r2SCAN+rVV10 gives ZnGa2O4(100) with a MgAl2O4(100) overlayer, lattice match 2 a minimum interfacial distance of 1.90 Å.

r2SCAN+rVV10 with HSE06 band edges gives a CaO(100)/SiO2(100) [P41212] heterostructure, lattice match 2 a band offset CBM(CaO) − CBM(SiO2) of -0.824 eV.

r2SCAN+rVV10 predicts that SnO2(100) with a TmAu(100) overlayer, lattice match 3 (remark: this method failed a lab check: work of separation) has a work of separation (WoS) of 4.72 J m⁻².

r2SCAN+rVV10 predicts that P-6m2 NbN(10-10) on Pnma SrSnO3(010) has a minimum interfacial distance of 2.15 Å and a dipole potential step across the interface of 0.842 eV.

HSE06 + SOC predicts that the InxGa1−xAs (x = 0.25)/In0.4375Al0.375Ga0.1875P heterojunction grown on GaAs(001) has a band offset CBM(In0.4375Al0.375Ga0.1875P) − CBM(In0.25Ga0.75As) of 0.398 eV, a band offset VBM(In0.25Ga0.75As) − VBM(In0.4375Al0.375Ga0.1875P) of 0.804 eV, a theoretical band gap Eg of In0.25Ga0.75As of 0.950 eV and a theoretical band gap Eg of In0.4375Al0.375Ga0.1875P of 2.15 eV.

r²SCAN gives CoSi/GaP(100) a specific interface energy γi of 1.83 J m⁻².

r2SCAN+rVV10 gives a Ta(110)/Zr-terminated SrZrO3(010) (orthorhombic perovskite type) stack (remark: this method failed a lab check: a work of adhesion's change between two substrates) an interfacial cleavage energy of 1.97 J m⁻², an adhesion energy Wad (capped at twice the metal's surface energy) of 1.97 J m⁻² and a contact angle of 108 °.

r2SCAN+rVV10 with HSE06 band edges gives a V(110)/Al-terminated LiAlO2(101) (γ-LiAlO2 type) stack a barrier height ΦBn of 2.55 eV.

r2SCAN+rVV10 gives KCl(100) with a Mo3Te4(10-11) overlayer a minimum interfacial distance of 2.66 Å and a dipole potential step across the interface of 1.04 eV.

r²SCAN gives Ni2TaAl in Fm-3m a modulus of rigidity (G) of 67 GPa and a tensile modulus of 181 GPa.

r²SCAN gives Ge2Si2O7 in C2/c a theoretical density of 3.12 g/cm3, a decomposition energy (negative if stable) of 71 meV per atom and a cohesive energy of the solid of 5.68 eV atom⁻¹.

r2SCAN+rVV10 with HSE06 band edges gives a GaP(110)/monoclinic Al2O3(100) heterostructure a band offset VBM(GaP) − VBM(Al2O3) of 1.77 eV and a band offset CBM(GaP) − CBM(Al2O3) of -2.65 eV.